Crystal; Symmetry; Theory; Density of states within about 0.4 eV of the Fermi energy [states/eV per atom]
Li2MgBi; P4/mmm, No. 123; r2SCAN+rVV10; 0.216